{"compound": "Y2Cu6Al", "space_group": "P-3m1", "method": "PET-OMat-S (machine-learned potential)", "shear modulus (VRH average) [GPa]": 22.10, "VRH-averaged elastic modulus E [GPa]": 61.50, "elastic stiffness constant C11 [GPa]": 121.2, "elastic stiffness constant C12 [GPa]": 69.96, "elastic stiffness constant C13 [GPa]": 86.39, "elastic stiffness constant C33 [GPa]": 129.1}
{"compound": "MgLu₂TiO₆(010)", "space_group": "P2₁/c", "system": "d_slab = 11.1 Å", "method": "HSE06", "CBM depth below vacuum [eV]": 2.2}
{"compound": "Sn4SiGe3", "space_group": "Pmm2", "system": "neutral Ge vacancy (next to 2 Ge and 2 Sn), 32-atom cell, from the pure elements", "method": "rev-vdW-DF2", "remark": "doubtful: it includes the strain energy of another functional's geometry", "formation enthalpy [eV]": 0.3}
{"compound": "Ni₃Cu(110)", "space_group": "P4/mmm", "system": "d_slab = 3.5 Å", "method": "r2SCAN", "mean nearest-neighbour distance [angstrom]": 2.369, "geometric slab thickness excluding atomic radii [angstrom]": 1.773, "smallest interatomic separation [angstrom]": 2.338}